Task: estimate the PBEsol on r2SCAN geometries result for Zr on Ti's site in TiSi2 [Cmcm] (rich limits set by the pure elements or spontaneous vacancies, ignoring other compounds) (remark: not checked against measurements).
Answer: defect formation energy of dissolved Zr, Ti-rich chemical potentials, bulk Zr reference 0.06 eV and defect formation energy of dissolved Zr, Si-rich chemical potentials, bulk Zr reference -1.96 eV

Q: What does HSE06 on r2SCAN+rVV10 geometries give for tetragonal (P42/nmc) Hf0.5Zr0.5O2 with Sr on 3.12% of the cation sites and compensating vacancies on 1.56% of the O sites (clamped to the polar phase's (001) plane at -3% biaxial strain, in its own lowest orientation, one quasi-random Zr16Hf15SrO63 cell) (remark: not checked against measurements)?
A: The computed band-gap energy (counting any defect levels) is 5.62 eV.

Q: What does optB88-vdW//rev-vdW-DF2 give for the dissociation of adsorbed CH3CH2OH into adsorbed CH2CH2OH and H on CH2CHCH2-precovered Ir(111) (2.9 CH2CHCH2 per nm²) (slab cell with a surface area of 1.03 nm²) (remark: the same calculation in rev-vdW-DF2 missed its lab check on clean surfaces' barriers; any barrier to entering the layer is left out)?
A: The transition-state energy relative to the gas-phase reactant is 0.42 eV.

Q: What does r2SCAN ΔSCF on r2SCAN+rVV10 geometries give for a C atom (bonded to 3 H and N; one of 2 alike) of intact adsorbed SiH3(NMe2) on clean TiN(100) slab (at a coverage of 0.86/nm²) (remark: not checked against measurements; the hole is probably overscreened in this small cell)?
A: The core-level C 1s binding-energy shift (relative to C bonded to 3 H and N in gaseous SiH3(NMe2), after adding the adsorbate-free surface's work function) is -2.11 eV and the final-state (screening) part of the C 1s shift (relative to C bonded to 3 H and N in gaseous SiH3(NMe2), after adding the adsorbate-free surface's work function) is -2.02 eV.

Q: What does HISS give for interstitial oxygen near the interface between amorphous Al2O3 and the underlying amorphous InGaZnO4 (amorphous Al2O3 layer, 0.9 Å away from interface 2, bonded to 2 oxygen when the charge is +2 and to 3 aluminum when it is -2, Fermi level at the top of the valence band of amorphous InGaZnO4, with respect to O2 molecules) (remark: one site in one model; not checked against measurements)?
A: The formation energy, charge state -1 is 4.13 eV and the formation energy, charge state -2 is 6.51 eV.

Task: estimate the DFT-r2SCAN result for Hf on Si's site near the interface of SiO2 on Si(001) (model 3) (1.7 Å into the amorphous SiO2 from interface 2, at a site bonded to 4 O, Fermi level at the VBM of Si, against hcp Hf and Si) (remark: one site in one model; not checked against measurements).
Answer: formation energy, charge state 0 -1.20 eV

Task: estimate the HISS result for H interstitial in amorphous In-Ga-O (In:Ga = 1:2) (realization no. 2 of the 180-atom cell, electron chemical potential at the CBM, atomic reference ½H2) (remark: a learned potential made the glass; the activation energy is too high, to judge by measurements).
Answer: ΔEf(min) + ΔEm(long-range) for charge state +1 0.78 eV

Task: estimate the PBE0-D3(BJ)//ωB97X-D3(BJ) result for the gas-phase formation of Ga(C2H5)(CH3O)2 and C2H6 from Ga(C2H5)2(CH3O) and CH3OH by protonolysis.
Answer: enthalpy change of the reaction at 298 K -74.2 kJ/mol

Task: estimate the r2SCAN on HSE06 geometries result for the V_Mg–Ti_Mg complex in B1 MgO (charge -2, spin 1, about C2v symmetry, nucleus: O with 5 Mg at 2.07 to 2.13 Å and 1 Ti at 2.21 Å, 2.21 Å from the atom with the most spin, mean of 2 alike) (remark: in a test radical the isotropic part was over 25% off the all-electron value).
Answer: ¹⁷O Fermi contact term -0.57 MHz and uniaxial hyperfine constant b of the oxygen-17 nucleus (A∥ = a + 2b) -1.55 MHz

Q: What does r2SCAN ΔSCF on r2SCAN+rVV10 geometries give for a Cl atom (in Cl5Si2; bonded to Si; one of 5 alike) of the adsorbed product of the step O-H* + Si2Cl6 → O-Si(SiCl3)Cl2* + HCl (SiCl3 = trichlorosilyl) on amorphous Al2O3 with 7.2 OH groups/nm² (at a coverage of 0.90/nm²) (remark: not checked against measurements; one small patch, and a learned potential made the glass; the surface is metastable, as it has a lower form; the product may have lower forms)?
A: The Cl 2p3/2 XPS chemical shift referenced to the Cl atom bonded to Si in the free Si2Cl6 molecule is -1.17 eV, the Cl 2p3/2 binding-energy shift excluding final-state relaxation, relative to Cl bound to Si in gaseous Si2Cl6 is -0.49 eV and the final-state contribution to the Cl 2p3/2 core-level shift relative to Cl bonded to Si in gas-phase Si2Cl6 is -0.68 eV.

Q: What does r2SCAN+rVV10 give for bare Pd(111) following fluorine adsorption, 30.5 × 10¹⁴ cm⁻² F added (0.79 nm² slab cell) (remark: a rebuilt layer, which a real surface needn't reach; from a provisional projection; its electronic state is in doubt; r2SCAN+rVV10's magnetism here may be an artefact)?
A: The average ICOHP per intact Pd–Pd back bond before the surface is modified, for a lifted surface Pd that goes on to bind 4 added F is -0.96 eV and the post-modification mean ICOHP of intact back-bonds to Pd, for lifted surface Pd bonded to 4 added F is -0.60 eV.

Task: estimate the r2SCAN on r2SCAN+rVV10 geometries result for one triplet O2 molecule in a-Y2Si2O7 (at one supercell's bottleneck, with a closest O–O contact of 2.29 Å and its centre 1.76 Å from the nearest atom of the empty host) (remark: not checked against measurements; a learned potential made the glass; the search can miss sites where the gas takes an electron or reacts; what the saddle joins is unconfirmed; the top is approximate, as no saddle converged).
Answer: ETS − E_gas for permeation (TS: highest point of the easiest path through the glass, gas: free-gas reference state) 2.24 eV and migration barrier from the lowest-energy site to the highest saddle point on the most favorable path through the glass 1.97 eV